Computed values

compound	space group	theory	modulus of elasticity in shear [GPa]	tensile modulus [GPa]	Poisson ratio (ν)	calculated density [g/cm^3]	inverse volume compressibility [GPa]	elastic anisotropy index Aᵁ	observed
trigonal CaMgAu2Al2	P-3m1, #164	r2SCAN	36.7	94.2	0.28	7.00	65.9	0.67	-
Li2PdO2	Immm	r2SCAN	48.6	126	0.29	4.91	98.0	1.8	density 4.85 g/cm³ (Li2CuO2 type, single crystal, X-ray density, single-crystal X-ray diffraction)
SrMg2Cu	Cmcm	r2SCAN	18.9	47.8	0.26	3.29	32.2	1.1	-
pyrochlore Cd2Nb2O7	-	r2SCAN	86.4	221	0.28	6.19	165	0.02	density 6.28 g/cm³ (cubic, 298 K)
tetragonal LaPd7Bi2	I4/mmm, #139	r2SCAN	28.1	77.6	0.38	10.8	110	1.6	-
cubic CaBe13	Fm-3c, #226	r2SCAN	127	267	0.05	1.94	100	0.06	density 1.904 g/cm³ (X-ray density)
cubic VFeIrGa	F-43m, #216	r2SCAN	78.6	210	0.34	11.6	214	1.8	-
Ba2ScO3Cl	P4/nmm	r2SCAN	39.4	100	0.27	5.10	69.2	0.66	-
tetragonal MgMn5O8	I-4m2, #119	r²SCAN+U	55.0	146	0.33	4.55	140	1.1	-
HfRh6Ga5	Cmmm	r2SCAN	76.3	204	0.34	11.2	208	0.71	-
rhombohedral LiInSe2	R-3m, #166	r2SCAN	29.6	72.8	0.23	5.35	43.8	0.43	LiInSe2 (orthorhombic, Pna21): density 4.47 g/cm³
ScMg2Zn	I4/mmm	r2SCAN	36.5	89.8	0.23	3.27	55.2	1.2	-
Sr2PdPtN2	Pmmm	r2SCAN	45.4	118	0.30	7.43	91.0	1.9	-
orthorhombic SmCoGe	Pnma, #62	r2SCAN	50.7	122	0.20	8.42	61.7	1.5	-
trigonal Y2CI2	P-3m1, #164	r²SCAN+rVV10	23.1	57.7	0.25	5.46	33.4	3.4	-
tetragonal PdPt2Zn3	P4/mmm, #123	r2SCAN	69.6	186	0.33	13.6	185	0.72	-
trigonal BaCaFe4O8	P-31m, #162	r²SCAN+U	41.4	109	0.32	4.48	102	0.17	-
MnFeGa2	Pmmm	r2SCAN	68.7	173	0.26	7.72	121	0.53	-
quasi-skutterudite Ca3Co4Sn13	-	r2SCAN	28.5	76.1	0.33	7.21	76.3	0.39	-
orthorhombic Y4IrGa3	Pmm2, #25	r2SCAN	34.4	90.1	0.31	6.77	78.7	0.78	-
Y8NiCu2	C2/m	r2SCAN	21.8	57.5	0.32	5.25	52.7	1.3	-
monoclinic Ti4Mo5	C2/m, #12	r2SCAN	49.3	136	0.38	7.81	185	2.2	-
orthorhombic CaLa3Zn2	Pmc21, #26	r2SCAN	16.4	42.2	0.29	5.46	32.8	0.54	-
NaAgF4	I4/mcm	r2SCAN	22.6	57.6	0.27	4.35	42.0	0.14	density 4.23 g/cm³ (KBrF4 type, powder, X-ray density)